First-principles data

hexagonal La-Ir-Al compound LaIr2Al3 [P6/mmm, No. 191]; DFT (r2SCAN); ρ_calc 9.251 g/cm³; average distance from each atom to its closest neighbor 2.696 Å; a 5.530 Å; c 4.095 Å; mean distance d_avg of the 18 nearest atoms from the La site 3.358 Å
orthorhombic Sc2S2Se [Immm, No. 71]; DFT (r2SCAN); hole effective mass (harmonic mean over directions) 0.353 mₑ